First-principles data

Compound; Symmetry; Method; Result
monoclinic Sr2Ni2Ga3; #12; r2SCAN; bulk modulus 67 GPa
alpha-MoSi2; I4/mmm; r2SCAN; average interband ε₂ between 800 and 2500 nm 4.1